With r2SCAN, we obtain for an O atom (of a hydroxyl; neighbours Zn at 2.08 Å (which has 5 O), In at 2.23 Å (6 O), In at 2.28 Å (7 O); H at 0.973 Å; 0.97 Å from the defect) at interstitial H (charge +1; as a hydroxyl; nearest metals Zn at 2.5 Å, In at 2.7 Å, Zn at 2.7 Å, In at 2.8 Å and Ga at 3.1 Å) in amorphous mixed oxide of indium, gallium and zinc in the atomic proportions 2:3:1 (remark: such values missed their lab check; a learned potential made the glass; includes a lasting rearrangement of the glass) a quadrupole coupling C_Q of ¹⁷O of -4.93 MHz and a field-gradient asymmetry η of 0.20.
With r2SCAN, we obtain for an O atom (neighbours Zn at 1.91 Å (which has 4 O), Zn at 1.93 Å (4 O), Zn at 1.97 Å (4 O), In at 2.27 Å (6 O); 3.56 Å from the defect) at an O vacancy holding one H (charge +1; as H on metal; the missing O was bonded to 1 In and 3 Zn; nearest metals In at 1.8 Å, Zn at 2.1 Å, Zn at 2.2 Å, Zn at 2.2 Å and In at 3.3 Å) in amorphous In-Zn mixed oxide with a molar In-to-Zn ratio of 1:3 (remark: such values missed their lab check; a learned potential made the glass) a quadrupole coupling C_Q of ¹⁷O of 2.27 MHz and a field-gradient asymmetry η of 0.73.
With r2SCAN, we obtain for an O atom (bonded to 1 In, 1 Ga and 1 Zn; 2.89 Å from the defect) at an O vacancy holding two H (charge 0; as two H on metals; the missing O was bonded to 1 In, 1 Ga and 1 Zn; nearest metals Ga at 1.7 Å, Zn at 2.0 Å, In at 2.6 Å, Zn at 3.0 Å and In at 3.6 Å) in underdense amorphous InGaZnO4 of density 5.24 g/cm³ (remark: such values missed their lab check; a learned potential made the glass; includes a lasting rearrangement of the glass) a quadrupole coupling C_Q of ¹⁷O of -4.20 MHz and a field-gradient asymmetry η of 0.81.
With r2SCAN, we obtain for an O atom (bonded to 4 Zn; 2.72 Å from the defect) at interstitial H (charge -1; as a hydroxyl; nearest metals Zn at 2.5 Å, Zn at 2.5 Å, In at 2.7 Å, Zn at 2.7 Å and Zn at 2.8 Å) in amorphous In-Ga-Zn oxide (In:Ga:Zn = 1:1:4) (remark: such values missed their lab check; a learned potential made the glass; metals trap two of the electrons, and in HSE06 such forms are almost never as stable as charge +1; includes a lasting rearrangement of the glass) a quadrupole coupling C_Q of ¹⁷O of -2.11 MHz and a field-gradient asymmetry η of 0.67.
Calculations on an O atom (bonded to 2 In and 2 Zn; 2.70 Å from the defect) at interstitial H (charge -1; as H on metal; nearest metals In at 1.8 Å, In at 1.9 Å, Zn at 2.7 Å, Zn at 3.4 Å and In at 3.4 Å) in amorphous mixed oxide of indium, gallium and zinc in the atomic proportions 5:1:3 with LAK on r2SCAN geometries (remark: such values missed their lab check; a learned potential made the glass; usually not the lowest form at this charge; includes a lasting rearrangement of the glass) yield a quadrupole coupling C_Q of ¹⁷O of 2.63 MHz.
Calculations on an O atom (bonded to 1 In and 2 Ga at 1.85 to 2.12 Å) in amorphous In-Ga mixed oxide with a molar In-to-Ga ratio of 1:5 (quenched, defect-free, sample ID 6) with HSE06 on r2SCAN geometries (remark: such values missed their lab check; a learned potential made the glass) yield a quadrupole coupling C_Q of ¹⁷O of 5.80 MHz.
With LAK on r2SCAN geometries, we obtain for an O atom (bonded to 2 In and 2 Zn; 2.78 Å from the defect) at interstitial H (charge +1; as a hydroxyl; nearest metals Zn at 2.5 Å, In at 2.6 Å, Zn at 2.6 Å, Zn at 2.6 Å and In at 3.0 Å) in amorphous In-Zn oxide (In:Zn = 1:2) (remark: such values missed their lab check; a learned potential made the glass; includes a lasting rearrangement of the glass) a quadrupole coupling C_Q of ¹⁷O of -2.25 MHz.
With HSE06 on r2SCAN geometries, we obtain for an O atom (bonded to 1 In, 2 Ga and 1 Zn; 3.78 Å from the defect) at interstitial H (charge -1; as a hydroxyl; nearest metals Zn at 2.5 Å, Zn at 2.6 Å, Zn at 2.6 Å, Ga at 2.7 Å and In at 2.7 Å) in amorphous In-Ga-Zn oxide (In:Ga:Zn = 2:1:3) (remark: such values missed their lab check; a learned potential made the glass; it may ionize in a larger cell; metals trap two of the electrons, and in HSE06 such forms are almost never as stable as charge +1; the sign means little, as η is near 1) a quadrupole coupling C_Q of ¹⁷O of 1.60 MHz.
Calculations on an O atom (bonded to 2 In and 1 Zn; to 3 In and 1 Zn without the defect; 2.42 Å from the defect) at an O vacancy (charge +2; the missing O was bonded to 3 In and 1 Zn; nearest metals In at 2.0 Å, Zn at 2.2 Å, In at 2.4 Å, In at 2.5 Å and In at 3.5 Å) in amorphous In-Zn oxide (In:Zn = 1:1) with LAK on r2SCAN geometries (remark: such values missed their lab check; a learned potential made the glass) yield a quadrupole coupling C_Q of ¹⁷O of 4.01 MHz.
Calculations on an O atom (bonded to 3 Ga at 1.85 to 1.91 Å) in amorphous In-Ga mixed oxide with a molar In-to-Ga ratio of 1:2 (quenched, defect-free, sample ID 7) with r2SCAN (remark: such values missed their lab check; a learned potential made the glass) yield a quadrupole coupling C_Q of ¹⁷O of 5.59 MHz and a field-gradient asymmetry η of 0.16.
With HSE06 on r2SCAN geometries, we obtain for an O atom (bonded to 4 Zn; 3.90 Å from the defect) at an O vacancy holding one H (charge -1; as H on metal; the missing O was bonded to 1 Ga and 3 Zn; nearest metals Zn at 1.5 Å, Ga at 1.7 Å, Zn at 2.0 Å, Zn at 2.3 Å and Ga at 3.5 Å) in amorphous mixed oxide of indium, gallium and zinc in the atomic proportions 1:3:6 (remark: such values missed their lab check; a learned potential made the glass; metals trap two of the electrons, and in HSE06 such forms are almost never as stable as charge +1) a quadrupole coupling C_Q of ¹⁷O of 4.65 MHz.
With HSE06 on r2SCAN geometries, we obtain for an O atom (bonded to 3 In at 2.00 to 2.11 Å) in a-In2O3 (quenched, defect-free, sample ID 7) (remark: such values missed their lab check; a learned potential made the glass) a quadrupole coupling C_Q of ¹⁷O of 5.49 MHz.